Computed values

We ran r²SCAN on HSE06 geometries on the O_i–C_i center in 4H-carborundum (P63mc) (4H polytype, charge -1, spin 1/2, about Cs symmetry, nucleus: C with 4 Si at 1.84 to 1.91 Å, 2.74 Å from the atom with the most spin, mean of 2 alike) and found that its spin-up minus spin-down electron count in the atom's Voronoi cell is 0.029 electrons.